Computed values

## Ag$_2$TeI$_6$ (#12)
r²SCAN results
cell volume per atom: 38.0 Å³/atom

## HgIr2O6 (C2/m)
r²SCAN results
density: 9.88 g/cm³
energy above the convex hull of competing phases: 92 meV per atom
cohesive energy of the solid: 4.19 eV/atom

## Sr$_2$Ni$_3$Sb$_2$O$_{12}$ (#12)
r²SCAN results
maximum atomic magnetic moment μ$_{max}$: 1.62 μB

## La4Sn2BrCl3 (P-3m1)
r2SCAN+rVV10 results
ΔH$_f$: -1.88 eV/atom